Au2O3 (110) on a tetragonal PbTiO3 (100) substrate by r²SCAN+rVV10 → work of separation 1.89 J/m², shortest distance across 1.84 Å, interface dipole 0.04 eV
Pnnm NiSb2(010) on Pm-3n V3Sn(100) by r²SCAN+rVV10 → shortest distance across 2.56 Å, contact potential 1.22 eV
R-3c NdAlO3(10-11) on R-3m CdCl2(0001) by r²SCAN+rVV10 → work of separation 0.29 J/m², shortest distance across 3.02 Å, interface dipole 0.23 eV
Ca2Si (100) contacted by TiC (100) by r²SCAN+rVV10 with HSE06 band edges (remark: this method failed a lab check: a barrier's change between two metals on one substrate) → electron barrier 0.81 eV, hole barrier -0.13 eV
InGaP (In content 50%)/GaAsSb (Sb content 6.25%), (001) orientation, at the in-plane lattice constant of GaAs by HSE06 + spin-orbit coupling → electron barrier from the first layer into the second -0.231 eV, hole barrier from the first layer into the second -0.575 eV, theoretical first layer's gap 1.940 eV, theoretical second layer's gap 1.133 eV
Pnnm RuSb2(110) on F-43m ZnSe(110) by r²SCAN+rVV10 → work of separation 0.52 J/m², shortest distance across 2.67 Å, interface dipole -0.36 eV
V (100) on a Te (10-10) substrate by r²SCAN+rVV10 (remark: this method failed a lab check: work of separation) → work of separation 3.06 J/m²
Sc3Fe on amorphous HfO2 by r2SCAN (remark: a learned potential made the glass; this method failed a lab check: effective work function on HfO₂) → effective work function 3.408 eV
GaP (110)–C49-TiSi2 interface by r²SCAN with HSE06 band edges (remark: this method failed a lab check: a barrier's change between two contacts on one III–V crystal; this method failed a lab check: a barrier's change between two nitrides or other such compounds on Si or Ge) → electron barrier 1.23 eV, hole barrier 1.00 eV
Pnma Ca2Ge(100) on P4/nmm BaHfN2(001) by r²SCAN+rVV10 with HSE06 band edges → valence offset (film less substrate) 1.78 eV, conduction offset (film less substrate) 0.33 eV
Mo2C (010) on an InGaZnO4 (11-20) substrate by r²SCAN+rVV10 (remark: this method failed a lab check: work of separation) → work of separation 2.49 J/m²
Ia-3 Tm2O3(110) on R-3c LaAlO3(11-20) by r²SCAN+rVV10 → work of separation 2.44 J/m², shortest distance across 1.88 Å, interface dipole -0.84 eV
Re on GaN(10-10) by r²SCAN with HSE06 band edges (remark: this method failed its lab check) → electron barrier 1.10 eV, hole barrier 2.06 eV [experiment: Re on GaN: Schottky barrier for electrons = 0.82 eV]
Sn(100) on SiC(110) (zinc blende structure) by r²SCAN+rVV10 (remark: this method failed its lab check) → work of separation 1.71 J/m², contact angle 0 degrees
Re (10-11) on a Ta3N5 (110) substrate by r²SCAN+rVV10 → shortest distance across 2.05 Å, interface dipole 0.92 eV
1L-HfSeS/1L-PdS2 by HSE06 with r²SCAN's spin-orbit shift → theoretical lower sheet's gap 2.214 eV, theoretical upper sheet's gap 1.411 eV
Co2MnSi (111) on a CdF2 (111) substrate by r²SCAN+rVV10 → shortest distance across 1.99 Å, interface dipole -0.65 eV
BeTe (001)–Ni4B3 interface by r2SCAN → interface energy 1.46 J/m²
WN on ZnO(000-1) by r2SCAN → interface energy -1.24 J/m²
NiSi(212)/Si(001) contact with In dopant atoms on interfacial Si sites, incorporated dose: 1.69x10^14 at/cm2 by HSE06 (remark: an idealized interface; the same calculation in r2SCAN failed its lab check) → electron barrier 0.72 eV, hole barrier 0.43 eV
I4/mmm In(101) on P4/nmm LaCuOSe(100) by r²SCAN+rVV10 → shortest distance across 2.25 Å, interface dipole 0.84 eV
CdTe (110) grown on P (010) by r²SCAN+rVV10 with HSE06 band edges → valence offset (film less substrate) -0.93 eV, conduction offset (film less substrate) -0.03 eV
K2PtS2 (001) on a Bi2In4S9 (100) substrate by r²SCAN+rVV10 → work of separation 0.36 J/m², shortest distance across 3.11 Å, interface dipole -2.87 eV
InI (010) grown on ZnAl2Se4 (100) by r²SCAN+rVV10 with HSE06 band edges → valence offset (film less substrate) 2.69 eV, conduction offset (film less substrate) 0.88 eV